{"formula": "bare W(110) slab", "case": "Cl atom (bonded to 3 W of the surface) of the adsorbed product of the step MoCl5 → MoCl4* + Cl*, coverage 0.88 per nm²", "xc": "r2SCAN+rVV10", "remark": "the product may have lower forms", "shortest bond length Cl-W (to the surface) [Å]": 2.48, "longest bond length Cl-W (to the surface) [Å]": 2.60, "height above the adsorbate-free surface's top heavy atom [Å]": 1.9}